Simulation summary

| formula | space group | case | method | remark | surface energy per unit area [J m-2] |
|---|---|---|---|---|---|
| GeSi3C | R-3m | (11-20) face, 5.4 Å film | DFT (LDA) | doubtful: it includes the strain energy of another functional's geometry | 1.14 |
| Mg3TiRh4 | R-3m | (10-10) surface, 5.0 Å film | DFT (LDA) | doubtful: it includes the strain energy of another functional's geometry | 2.37 |
| V8Mo4Cr | C2/m | (001) face, 9.1 Å film | DFT-r2SCAN | - | 3.18 |
| ScZrN2 | R-3m | (11-20) surface, 11.2 Å film | BEEF-vdW | doubtful: it includes the strain energy of another functional's geometry | 2.75 |
| Ca3Sn | P63/m | (10-10) face, 12.4 Å film | HSEsol | doubtful: it includes the strain energy of another functional's geometry | 0.70 |
| Fe5Co | P-3m1 | (11-20) face, 4.0 Å film | vdW-DF2 | doubtful: it includes the strain energy of another functional's geometry | 1.90 |
| RuIr3 | P63/mmc | (0001) face, 10.9 Å film | DFT-PBEsol | - | 2.71 |
| Ba3In2Bi4 | C2/m | (010) face, 9.8 Å film | DFT-r2SCAN | - | 0.53 |